Computed values

[PBEsol] Au7In6Sb2 (space group P-3m1), neutral vacant Au site (site 2 of 4), 45-atom supercell, referenced to the pure elements (remark: doubtful): energy of formation = 0.48 eV
[r²SCAN+SOC] Ag3Au5Sn (space group Imm2): V/N = 17.9 Å³ per atom
[r²SCAN+rVV10] ordered Cs0.5Li0.5I (001) (space group P4/nmm), film thickness 10.5 Å: CBM depth below vacuum = 1.29 eV
[HSE12s] Co4Ni (010) (space group Immm), film thickness 7.0 Å (remark: doubtful: it includes the strain energy of another functional's geometry): surface formation energy = 1.39 J/m²